Computed values

r2SCAN+rVV10 predicts that hexafluoroacetylacetone (enol) adsorbed on fluorinated wurtzite ZnO(10-10), with 11.9 F per nm² (0.75 intact molecules per nm²) (remark: the surface is metastable, as it has a lower form; at best metastable, as a reacted form is lower in r2SCAN+rVV10; a bond of the surface opens) has a shortest bond from adsorbate O to surface Zn of 2.04 Å, a largest change in C-C bond length on adsorption of -0.030 Å, a largest change in C-O bond length on adsorption of 0.029 Å and a largest change in C-F bond length on adsorption of 0.020 Å.
r2SCAN+rVV10 predicts that OH on unpassivated amorphous InGaZnO₄ (0.86 intact molecules per nm²) (remark: the gap nearly closes, so it's sensitive to the cell and method; one small patch, and a learned potential made the glass) has a shortest bond from adsorbate O to surface Zn of 1.94 Å and a largest change in O-H bond length on adsorption of -0.013 Å.